| compound | space group | method | density of states within about 0.4 eV of the Fermi energy [states/eV per atom] |
|---|---|---|---|
| LiRh2Ge | Immm, orthorhombic | PBEsol | 0.281 |